Relaxed structures from a DFT study of P substituting for Si at the coincidence interface of C54 TiSi2(001) with Ta-terminated WC-type TaN(0001)

They can include metastable forms and reference structures, such as a clean host or a free molecule. Learned potentials proposed many of the starting structures, and made any amorphous part.

A periodic cell (N57PSi83Ta76Ti42), relaxed in r2SCAN with the first 59 atoms held:
259
Lattice="11.873 4.1324 0 2.3153 12.3972 0 0.4343 0.3208 24.1686" pbc="T T T"
Si 9.677 5.184 0.043
Si 1.862 6.778 0.019
Si 11.534 9.243 0.044
Si 6.886 9.517 0.03
Si 9.254 13.651 0
Si 4.654 2.365 0.056
Si 4.646 5.151 0.074
Si 6.914 6.719 0.055
Si 11.966 6.687 0.053
Ti 7.105 4.066 0.214
Ti 4.449 7.797 0.209
Si 2.211 9.549 0.192
Ti 6.93 12.13 0.25
Si 11.642 14.684 0.176
Ti 2.358 3.856 0.275
Ti 9.185 8.05 0.252
Ti 11.47 12.011 0.262
Ti 2.332 12.211 0.251
Si 2.337 1.17 0.476
Si 9.191 10.695 0.472
N 4.454 2.196 20.539
N 1.575 2.393 20.547
N 8.96 4.377 20.502
N 6.085 4.59 20.497
N 3.201 4.788 20.518
N 10.556 6.762 20.51
N 7.686 6.989 20.485
N 4.837 7.207 20.481
N 1.982 7.398 20.511
N 12.201 9.172 20.499
N 9.325 9.377 20.541
N 6.466 9.595 20.469
N 3.54 9.807 20.475
N 8.063 11.978 20.526
N 5.159 12.203 20.525
N 12.563 14.166 20.527
N 9.671 14.342 20.477
N 14.159 16.542 20.509
N 10.945 11.767 20.552
Ta 7.452 3.585 21.884
Ta 4.952 8.907 21.865
Ta 6.556 11.261 21.943
Ta 8.157 13.649 21.947
Ta 4.6 3.892 22.011
Ta 1.677 4.059 21.974
Ta 11.893 5.793 21.985
Ta 8.993 6.063 21.969
Ta 6.201 6.26 21.992
Ta 3.402 6.442 21.974
Ta 10.73 8.451 21.969
Ta 7.803 8.623 21.984
Ta 2.095 9.028 22.011
Ta 12.369 10.837 21.98
Ta 3.634 11.432 21.972
Ta 11.091 13.462 21.982
Ta 12.641 15.888 22.016
Ta 2.965 1.464 22.104
Ta 9.436 11.041 22.095
Si 5.025 10.939 24.163
Ti 3.358 5.926 2.219
Ti 8.18 5.932 2.211
Si 8.247 3.188 2.305
Si 5.746 4.526 2.289
Si 10.539 4.512 2.312
Si 0.972 4.558 2.294
Si 5.792 7.33 2.288
Si 10.563 7.306 2.269
Si 3.291 8.665 2.299
Ti 5.721 10.056 2.287
Si 12.856 11.48 2.323
Ti 8.129 14.204 2.312
Ti 1.024 1.828 2.398
Si 3.483 3.162 2.388
Si 8.052 8.703 2.362
Ti 10.509 10.034 2.394
Si 3.42 11.459 2.383
Si 8.098 11.477 2.423
Si 5.759 12.793 2.428
Si 10.431 12.802 2.404
Ti 12.864 14.197 2.372
Si 8.116 4.552 4.432
Ti 5.763 5.923 4.446
Ti 10.531 5.931 4.441
Si 3.416 7.297 4.431
Si 8.184 7.3 4.429
Si 5.698 8.647 4.429
Si 1.006 0.406 4.484
Ti 3.411 1.808 4.527
Si 1.061 3.224 4.507
Si 5.83 3.213 4.477
Si 3.352 4.557 4.458
Si 10.472 8.633 4.489
Ti 3.36 10.039 4.465
Ti 8.11 10.051 4.495
Ti 12.874 10.059 4.466
Si 5.759 11.418 4.482
Si 10.51 11.448 4.495
Si 8.072 12.837 4.506
Si 12.832 12.806 4.481
Ti 10.476 14.227 4.484
Si 12.877 15.59 4.483
Si 2.16 2.499 6.649
Si 6.926 2.493 6.643
Ti 4.574 3.86 6.625
Ti 9.344 3.873 6.614
Si 2.228 5.234 6.632
Si 6.995 5.232 6.604
Si 11.752 5.291 6.585
Si 4.512 6.576 6.596
Si 9.285 6.569 6.582
Ti 2.183 7.966 6.586
Ti 6.937 7.987 6.555
Ti 11.688 8.001 6.639
Si 4.591 9.346 6.567
Si 9.346 9.375 6.596
Si 2.152 10.74 6.575
Si 11.659 10.734 6.596
Si 6.907 10.773 6.587
Ti 4.556 12.137 6.581
Ti 9.306 12.158 6.605
Si 6.967 13.537 6.644
Si 11.7 13.523 6.586
Si 6.816 6.581 8.649
Si 4.577 10.703 8.647
Si 2.307 1.093 8.71
Ti 9.294 7.959 8.719
Si 2.227 9.386 8.671
Si 6.929 9.397 8.654
Si 9.252 10.753 8.659
Ti 11.683 12.139 8.699
Ti 14.034 16.283 8.678
Si 4.568 2.461 8.797
Ti 6.987 3.872 8.85
Si 9.373 5.232 8.818
Si 4.595 5.26 8.776
Si 2.092 6.601 8.754
Si 11.663 6.61 8.787
Ti 4.536 7.983 8.767
Si 11.646 9.418 8.776
Ti 6.946 12.123 8.784
Si 9.381 13.525 8.779
Si 11.665 14.855 8.75
Ti 2.167 3.865 8.867
P 7.981 8.62 10.611
Si 3.469 11.463 10.591
Ti 1.173 1.777 10.806
Ti 7.964 6.105 10.804
Ti 10.174 9.883 10.823
Ti 5.789 10.027 10.826
Ti 13.01 14.27 10.81
Ti 3.209 5.702 10.853
Si 12.924 11.618 10.879
Si 10.476 12.585 10.909
Ti 8.263 14.429 10.865
Si 3.466 3.067 11.004
Si 8.508 3.159 11.028
Si 10.842 4.559 11.036
Si 5.727 4.665 11.013
Si 10.457 7.087 11.049
Si 5.723 12.659 11.034
Si 5.507 7.377 11.06
Si 3.387 8.643 11.055
Si 12.508 8.881 11.071
Si 8.063 11.698 11.119
Ta 7.835 8.653 13.118
Ta 3.664 11.469 13.134
Ta 2.981 1.505 13.242
Ta 4.586 3.867 13.249
Ta 12.35 10.766 13.226
Ta 11.025 13.493 13.226
Ta 7.383 3.669 13.27
Ta 1.783 4.05 13.267
Ta 11.935 5.801 13.273
Ta 9.112 6.044 13.263
Ta 6.196 6.238 13.254
Ta 10.749 8.439 13.265
Ta 4.945 8.874 13.293
Ta 2.017 9.036 13.264
Ta 9.475 11.072 13.267
Ta 6.54 11.259 13.303
Ta 12.596 15.787 13.264
Ta 3.35 6.514 13.36
Ta 8.151 13.591 13.359
N 4.468 2.197 14.749
N 1.585 2.398 14.732
N 8.943 4.367 14.73
N 6.07 4.596 14.749
N 10.584 6.777 14.743
N 7.716 6.989 14.687
N 12.238 9.136 14.731
N 9.328 9.374 14.687
N 6.455 9.586 14.711
N 3.545 9.814 14.707
N 10.951 11.77 14.717
N 5.154 12.204 14.706
N 12.546 14.146 14.731
N 9.659 14.38 14.739
N 14.15 16.531 14.697
N 3.219 4.814 14.755
N 4.853 7.205 14.761
N 1.929 7.409 14.756
N 8.057 11.953 14.768
Ta 7.83 8.648 16.139
Ta 3.665 11.474 16.143
Ta 2.966 1.464 16.174
Ta 7.466 3.643 16.169
Ta 4.584 3.859 16.182
Ta 1.71 4.071 16.177
Ta 11.961 5.815 16.167
Ta 9.084 6.04 16.16
Ta 6.212 6.262 16.167
Ta 3.328 6.472 16.187
Ta 10.705 8.429 16.166
Ta 4.944 8.869 16.162
Ta 2.057 9.082 16.168
Ta 12.319 10.82 16.17
Ta 9.441 11.032 16.173
Ta 6.554 11.253 16.17
Ta 11.049 13.426 16.167
Ta 8.166 13.644 16.189
Ta 12.658 15.822 16.164
N 4.463 2.19 17.634
N 1.588 2.405 17.631
N 8.967 4.369 17.613
N 6.085 4.586 17.619
N 3.206 4.799 17.631
N 10.582 6.762 17.619
N 7.708 6.985 17.61
N 4.828 7.199 17.616
N 1.943 7.414 17.625
N 12.202 9.153 17.623
N 9.323 9.373 17.617
N 6.446 9.591 17.606
N 3.554 9.813 17.606
N 10.938 11.76 17.625
N 8.058 11.975 17.628
N 5.165 12.201 17.619
N 12.549 14.155 17.62
N 9.67 14.368 17.623
N 14.16 16.546 17.613
Ta 4.943 8.868 19.046
Ta 2.964 1.466 19.098
Ta 7.467 3.639 19.058
Ta 4.583 3.855 19.082
Ta 1.704 4.074 19.082
Ta 11.956 5.818 19.077
Ta 9.082 6.038 19.064
Ta 6.203 6.254 19.06
Ta 3.328 6.465 19.074
Ta 10.699 8.432 19.074
Ta 7.827 8.654 19.058
Ta 2.059 9.082 19.071
Ta 12.321 10.82 19.078
Ta 9.444 11.038 19.095
Ta 6.556 11.26 19.066
Ta 3.669 11.477 19.062
Ta 11.055 13.424 19.075
Ta 8.168 13.642 19.076
Ta 12.662 15.821 19.072

A periodic cell (N57PSi83Ta76Ti42), relaxed in r2SCAN with the first 59 atoms held:
259
Lattice="11.873 4.1324 0 2.3153 12.3972 0 0.4343 0.3208 24.1686" pbc="T T T"
Si 9.677 5.184 0.043
Si 1.862 6.778 0.019
Si 11.534 9.243 0.044
Si 6.886 9.517 0.03
Si 9.254 13.651 0
Si 4.654 2.365 0.056
Si 4.646 5.151 0.074
Si 6.914 6.719 0.055
Si 11.966 6.687 0.053
Ti 7.105 4.066 0.214
Ti 4.449 7.797 0.209
Si 2.211 9.549 0.192
Ti 6.93 12.13 0.25
Si 11.642 14.684 0.176
Ti 2.358 3.856 0.275
Ti 9.185 8.05 0.252
Ti 11.47 12.011 0.262
Ti 2.332 12.211 0.251
Si 2.337 1.17 0.476
Si 9.191 10.695 0.472
N 4.454 2.196 20.539
N 1.575 2.393 20.547
N 8.96 4.377 20.502
N 6.085 4.59 20.497
N 3.201 4.788 20.518
N 10.556 6.762 20.51
N 7.686 6.989 20.485
N 4.837 7.207 20.481
N 1.982 7.398 20.511
N 12.201 9.172 20.499
N 9.325 9.377 20.541
N 6.466 9.595 20.469
N 3.54 9.807 20.475
N 8.063 11.978 20.526
N 5.159 12.203 20.525
N 12.563 14.166 20.527
N 9.671 14.342 20.477
N 14.159 16.542 20.509
N 10.945 11.767 20.552
Ta 7.452 3.585 21.884
Ta 4.952 8.907 21.865
Ta 6.556 11.261 21.943
Ta 8.157 13.649 21.947
Ta 4.6 3.892 22.011
Ta 1.677 4.059 21.974
Ta 11.893 5.793 21.985
Ta 8.993 6.063 21.969
Ta 6.201 6.26 21.992
Ta 3.402 6.442 21.974
Ta 10.73 8.451 21.969
Ta 7.803 8.623 21.984
Ta 2.095 9.028 22.011
Ta 12.369 10.837 21.98
Ta 3.634 11.432 21.972
Ta 11.091 13.462 21.982
Ta 12.641 15.888 22.016
Ta 2.965 1.464 22.104
Ta 9.436 11.041 22.095
Si 5.025 10.939 24.163
Ti 3.393 5.977 2.22
Ti 8.219 5.989 2.204
Si 8.293 3.241 2.292
Si 1.007 4.612 2.296
Si 5.789 4.588 2.286
Si 10.582 4.574 2.315
Si 5.832 7.39 2.275
Si 10.604 7.362 2.263
Si 3.332 8.719 2.302
Ti 5.763 10.117 2.281
Si 12.896 11.539 2.319
Ti 8.174 14.261 2.305
Ti 1.064 1.889 2.398
Si 3.524 3.215 2.381
Si 8.092 8.768 2.361
Ti 10.552 10.092 2.39
Si 3.459 11.517 2.376
Si 8.14 11.536 2.418
Si 5.804 12.855 2.43
Si 10.471 12.859 2.401
Ti 12.908 14.253 2.37
Si 8.196 4.627 4.41
Ti 5.837 6 4.431
Ti 10.602 6.007 4.445
Si 3.492 7.369 4.432
Si 8.265 7.374 4.413
Si 5.769 8.719 4.411
Si 1.084 0.478 4.482
Ti 3.488 1.874 4.527
Si 1.136 3.299 4.505
Si 5.896 3.283 4.454
Si 3.429 4.621 4.456
Si 10.55 8.706 4.498
Ti 3.433 10.108 4.464
Ti 8.19 10.121 4.498
Ti 12.957 10.131 4.462
Si 5.843 11.49 4.482
Si 10.594 11.521 4.482
Si 8.153 12.907 4.499
Si 12.914 12.873 4.481
Ti 10.562 14.295 4.475
Si 12.958 15.655 4.475
Ti 7.046 8.116 6.513
Si 7.036 2.637 6.585
Ti 4.689 3.968 6.615
Ti 9.447 4.015 6.585
Si 2.351 5.339 6.625
Si 7.103 5.353 6.557
Si 11.851 5.402 6.571
Si 4.622 6.681 6.605
Si 9.384 6.718 6.602
Ti 2.289 8.062 6.596
Si 4.699 9.438 6.551
Si 9.467 9.502 6.61
Si 2.257 10.856 6.583
Si 7.007 10.855 6.612
Si 11.757 10.851 6.583
Ti 4.659 12.241 6.574
Ti 9.415 12.263 6.589
Si 7.071 13.626 6.636
Si 11.812 13.651 6.58
Si 2.264 2.595 6.65
Ti 11.792 8.12 6.657
Si 6.962 6.72 8.556
Si 4.781 10.786 8.615
Si 2.472 1.189 8.712
Si 2.385 9.492 8.691
Si 7.17 9.502 8.671
Si 9.383 10.867 8.696
Ti 11.883 12.288 8.692
Si 9.47 13.696 8.655
Si 11.786 15.078 8.719
Ti 14.159 16.421 8.669
Si 4.73 2.553 8.799
Ti 2.319 3.926 8.846
Ti 7.096 4.022 8.804
Si 4.715 5.359 8.787
Si 9.455 5.407 8.805
Si 2.28 6.697 8.771
Si 11.768 6.741 8.803
Ti 4.714 8.103 8.794
Ti 9.426 8.114 8.767
Si 11.848 9.578 8.774
Ti 7.101 12.235 8.788
Si 3.636 11.521 10.526
P 10.763 13.152 10.619
Ti 1.28 1.865 10.806
Ti 3.251 5.575 10.847
Ti 7.928 6.509 10.793
Ti 5.957 9.974 10.832
Ti 10.73 10.653 10.826
Ti 13.056 14.378 10.787
Ti 8.583 14.541 10.86
Si 3.645 2.979 11.003
Si 8.666 3.729 11.012
Si 5.836 4.735 11.016
Si 10.514 7.009 11.026
Si 8.731 9.067 11.048
Si 13.212 11.717 10.992
Si 11.16 4.495 11.136
Si 12.435 8.743 11.089
Si 3.497 9.086 11.101
Si 8.236 11.8 11.095
Si 5.88 12.664 11.077
Si 5.284 7.365 11.168
Ta 3.626 11.455 13.112
Ta 10.975 13.359 13.125
Ta 4.596 3.85 13.244
Ta 9.075 6 13.245
Ta 10.685 8.401 13.244
Ta 12.326 10.728 13.226
Ta 2.953 1.491 13.264
Ta 7.399 3.614 13.261
Ta 1.77 4.039 13.282
Ta 11.936 5.812 13.289
Ta 6.171 6.22 13.285
Ta 3.333 6.503 13.32
Ta 7.716 8.572 13.29
Ta 4.911 8.879 13.344
Ta 1.989 9.04 13.267
Ta 9.377 10.934 13.276
Ta 6.499 11.224 13.307
Ta 8.116 13.545 13.315
Ta 12.585 15.758 13.271
N 4.454 2.183 14.742
N 1.57 2.385 14.746
N 8.927 4.334 14.729
N 3.209 4.803 14.741
N 10.556 6.747 14.74
N 7.692 6.929 14.737
N 1.907 7.39 14.743
N 12.204 9.107 14.722
N 9.286 9.319 14.735
N 3.513 9.807 14.722
N 10.906 11.72 14.68
N 5.132 12.19 14.708
N 12.501 14.113 14.705
N 9.64 14.328 14.695
N 14.135 16.521 14.694
N 6.068 4.564 14.751
N 4.823 7.183 14.773
N 6.408 9.575 14.771
N 8.035 11.93 14.762
Ta 3.646 11.462 16.145
Ta 11.027 13.398 16.143
Ta 2.954 1.452 16.178
Ta 7.453 3.612 16.162
Ta 4.572 3.841 16.178
Ta 1.695 4.059 16.177
Ta 11.944 5.798 16.173
Ta 9.068 6.011 16.167
Ta 6.192 6.233 16.183
Ta 3.307 6.456 16.181
Ta 10.686 8.403 16.169
Ta 7.805 8.622 16.18
Ta 4.916 8.852 16.186
Ta 2.03 9.063 16.165
Ta 12.295 10.798 16.161
Ta 9.421 11.009 16.176
Ta 6.533 11.241 16.181
Ta 8.153 13.623 16.176
Ta 12.639 15.798 16.16
N 4.455 2.178 17.631
N 1.577 2.395 17.632
N 8.956 4.35 17.613
N 6.075 4.567 17.621
N 3.195 4.787 17.628
N 10.571 6.747 17.622
N 7.695 6.963 17.624
N 4.811 7.183 17.622
N 1.927 7.401 17.62
N 12.188 9.139 17.622
N 9.313 9.358 17.626
N 6.43 9.581 17.622
N 3.535 9.803 17.611
N 10.923 11.746 17.619
N 8.047 11.963 17.627
N 5.152 12.192 17.622
N 12.533 14.139 17.613
N 9.659 14.349 17.613
N 14.147 16.533 17.614
Ta 2.958 1.461 19.099
Ta 7.461 3.629 19.055
Ta 4.577 3.848 19.081
Ta 1.698 4.068 19.082
Ta 11.95 5.811 19.079
Ta 9.077 6.028 19.068
Ta 6.195 6.244 19.065
Ta 3.319 6.458 19.073
Ta 10.694 8.425 19.077
Ta 7.82 8.646 19.069
Ta 4.933 8.861 19.053
Ta 2.05 9.075 19.07
Ta 12.313 10.813 19.075
Ta 9.437 11.031 19.095
Ta 6.549 11.255 19.071
Ta 3.661 11.471 19.064
Ta 11.047 13.415 19.069
Ta 8.162 13.635 19.073
Ta 12.655 15.812 19.071

A periodic cell (N57PSi83Ta76Ti42), relaxed in r2SCAN with the first 59 atoms held:
259
Lattice="11.873 4.1324 0 2.3153 12.3972 0 0.4343 0.3208 24.1686" pbc="T T T"
Si 9.677 5.184 0.043
Si 1.862 6.778 0.019
Si 11.534 9.243 0.044
Si 6.886 9.517 0.03
Si 9.254 13.651 0
Si 4.654 2.365 0.056
Si 4.646 5.151 0.074
Si 6.914 6.719 0.055
Si 11.966 6.687 0.053
Ti 7.105 4.066 0.214
Ti 4.449 7.797 0.209
Si 2.211 9.549 0.192
Ti 6.93 12.13 0.25
Si 11.642 14.684 0.176
Ti 2.358 3.856 0.275
Ti 9.185 8.05 0.252
Ti 11.47 12.011 0.262
Ti 2.332 12.211 0.251
Si 2.337 1.17 0.476
Si 9.191 10.695 0.472
N 4.454 2.196 20.539
N 1.575 2.393 20.547
N 8.96 4.377 20.502
N 6.085 4.59 20.497
N 3.201 4.788 20.518
N 10.556 6.762 20.51
N 7.686 6.989 20.485
N 4.837 7.207 20.481
N 1.982 7.398 20.511
N 12.201 9.172 20.499
N 9.325 9.377 20.541
N 6.466 9.595 20.469
N 3.54 9.807 20.475
N 8.063 11.978 20.526
N 5.159 12.203 20.525
N 12.563 14.166 20.527
N 9.671 14.342 20.477
N 14.159 16.542 20.509
N 10.945 11.767 20.552
Ta 7.452 3.585 21.884
Ta 4.952 8.907 21.865
Ta 6.556 11.261 21.943
Ta 8.157 13.649 21.947
Ta 4.6 3.892 22.011
Ta 1.677 4.059 21.974
Ta 11.893 5.793 21.985
Ta 8.993 6.063 21.969
Ta 6.201 6.26 21.992
Ta 3.402 6.442 21.974
Ta 10.73 8.451 21.969
Ta 7.803 8.623 21.984
Ta 2.095 9.028 22.011
Ta 12.369 10.837 21.98
Ta 3.634 11.432 21.972
Ta 11.091 13.462 21.982
Ta 12.641 15.888 22.016
Ta 2.965 1.464 22.104
Ta 9.436 11.041 22.095
Si 5.025 10.939 24.163
Ti 3.359 5.926 2.219
Ti 8.181 5.932 2.211
Si 8.249 3.19 2.306
Si 5.748 4.527 2.291
Si 10.539 4.513 2.312
Si 0.973 4.558 2.294
Si 5.794 7.33 2.287
Si 10.564 7.308 2.269
Si 3.292 8.665 2.299
Ti 5.721 10.057 2.288
Si 12.857 11.481 2.323
Ti 8.13 14.204 2.312
Ti 1.025 1.828 2.399
Si 3.485 3.162 2.387
Si 8.053 8.705 2.361
Ti 10.511 10.036 2.393
Si 3.421 11.461 2.384
Si 8.099 11.479 2.423
Si 5.76 12.794 2.429
Si 10.432 12.803 2.405
Ti 12.865 14.198 2.373
Si 8.12 4.556 4.438
Ti 5.768 5.925 4.449
Ti 10.54 5.93 4.441
Si 3.421 7.297 4.429
Si 8.186 7.301 4.425
Si 5.696 8.65 4.431
Si 1.01 0.407 4.491
Ti 3.416 1.81 4.527
Si 1.065 3.228 4.503
Si 5.834 3.212 4.477
Si 3.356 4.556 4.46
Si 10.474 8.635 4.488
Ti 3.359 10.041 4.464
Ti 8.109 10.054 4.497
Ti 12.88 10.059 4.465
Si 5.758 11.421 4.484
Si 10.511 11.45 4.495
Si 8.075 12.837 4.509
Si 12.834 12.808 4.481
Ti 10.482 14.227 4.487
Si 12.881 15.592 4.483
Si 2.163 2.503 6.644
Si 6.933 2.497 6.642
Ti 4.585 3.865 6.625
Ti 9.348 3.865 6.614
Si 2.234 5.237 6.636
Si 6.997 5.239 6.613
Si 11.753 5.288 6.598
Si 4.518 6.582 6.599
Si 9.287 6.569 6.567
Ti 2.185 7.96 6.581
Ti 6.936 7.983 6.551
Ti 11.69 7.993 6.637
Si 4.585 9.343 6.565
Si 9.346 9.382 6.588
Si 2.151 10.744 6.584
Si 11.662 10.729 6.593
Si 6.901 10.765 6.596
Ti 4.555 12.132 6.591
Ti 9.307 12.152 6.609
Si 6.973 13.541 6.643
Si 11.702 13.515 6.591
Si 2.229 9.363 8.644
Si 2.351 1.142 8.685
Si 6.868 6.633 8.689
Ti 9.33 7.964 8.678
Si 6.92 9.397 8.655
Si 4.565 10.708 8.664
Si 9.25 10.73 8.684
Ti 11.681 12.123 8.7
Ti 14.065 16.285 8.72
Si 4.586 2.476 8.802
Si 9.384 5.239 8.778
Si 4.624 5.271 8.772
Si 2.109 6.602 8.771
Si 11.676 6.622 8.82
Ti 4.537 7.992 8.773
Si 11.68 9.414 8.762
Ti 6.951 12.132 8.782
Si 9.395 13.526 8.766
Si 11.703 14.847 8.761
Ti 2.184 3.868 8.863
Ti 7.009 3.868 8.859
Si 8.03 8.639 10.599
P 3.494 11.511 10.616
Ti 1.188 1.666 10.807
Ti 8.012 5.977 10.8
Ti 10.305 9.956 10.823
Ti 5.721 10.083 10.829
Ti 13.139 14.341 10.806
Ti 3.27 5.704 10.857
Si 12.888 11.655 10.901
Si 10.434 12.617 10.889
Ti 8.279 14.403 10.864
Si 3.446 3.067 11.008
Si 5.736 4.653 11.012
Si 10.635 4.723 11.033
Si 10.32 7.237 11.025
Si 5.757 7.463 11.027
Si 5.91 12.742 11.038
Si 10.835 15.435 11.035
Si 3.423 8.444 11.105
Si 12.562 8.842 11.065
Si 8.087 11.534 11.078
Ta 7.821 8.651 13.143
Ta 3.654 11.465 13.106
Ta 2.978 1.496 13.244
Ta 4.583 3.869 13.247
Ta 6.19 6.229 13.248
Ta 12.352 10.765 13.239
Ta 11.027 13.496 13.213
Ta 7.374 3.667 13.259
Ta 1.783 4.044 13.274
Ta 11.938 5.807 13.277
Ta 9.116 6.063 13.263
Ta 10.755 8.451 13.269
Ta 4.94 8.867 13.294
Ta 2.019 9.038 13.264
Ta 9.477 11.071 13.271
Ta 6.539 11.255 13.298
Ta 12.595 15.799 13.251
Ta 3.334 6.509 13.371
Ta 8.141 13.586 13.356
N 4.466 2.194 14.749
N 1.586 2.395 14.736
N 8.942 4.372 14.72
N 6.069 4.593 14.747
N 10.585 6.78 14.745
N 7.71 6.987 14.692
N 12.24 9.135 14.74
N 9.329 9.377 14.694
N 6.45 9.586 14.713
N 3.542 9.815 14.705
N 10.949 11.772 14.716
N 5.149 12.2 14.702
N 12.545 14.15 14.723
N 9.658 14.378 14.729
N 14.15 16.532 14.688
N 3.218 4.81 14.763
N 4.848 7.2 14.76
N 1.926 7.411 14.763
N 8.056 11.951 14.766
Ta 7.828 8.648 16.142
Ta 3.664 11.474 16.138
Ta 2.966 1.462 16.174
Ta 7.466 3.643 16.163
Ta 4.584 3.857 16.182
Ta 1.71 4.07 16.182
Ta 11.96 5.815 16.167
Ta 9.083 6.041 16.159
Ta 6.21 6.26 16.166
Ta 3.326 6.471 16.191
Ta 10.705 8.429 16.169
Ta 4.941 8.869 16.162
Ta 2.055 9.084 16.168
Ta 12.318 10.821 16.174
Ta 9.439 11.033 16.174
Ta 6.552 11.253 16.169
Ta 11.048 13.427 16.163
Ta 8.166 13.643 16.186
Ta 12.657 15.823 16.157
N 4.463 2.188 17.634
N 1.587 2.403 17.632
N 8.967 4.369 17.61
N 6.085 4.585 17.618
N 3.206 4.798 17.633
N 10.582 6.762 17.619
N 7.706 6.985 17.61
N 4.828 7.199 17.616
N 1.942 7.415 17.627
N 12.202 9.153 17.626
N 9.322 9.374 17.618
N 6.445 9.591 17.607
N 3.553 9.813 17.605
N 10.937 11.762 17.625
N 8.057 11.975 17.627
N 5.164 12.2 17.617
N 12.548 14.156 17.617
N 9.669 14.368 17.619
N 14.159 16.546 17.611
Ta 4.942 8.868 19.046
Ta 2.964 1.465 19.098
Ta 7.467 3.639 19.056
Ta 4.584 3.855 19.082
Ta 1.703 4.073 19.084
Ta 11.955 5.817 19.077
Ta 9.082 6.038 19.064
Ta 6.203 6.253 19.06
Ta 3.327 6.465 19.075
Ta 10.699 8.432 19.075
Ta 7.826 8.654 19.058
Ta 2.059 9.083 19.071
Ta 12.321 10.821 19.079
Ta 9.443 11.038 19.095
Ta 6.555 11.26 19.066
Ta 3.668 11.477 19.061
Ta 11.054 13.424 19.074
Ta 8.168 13.642 19.075
Ta 12.662 15.821 19.07
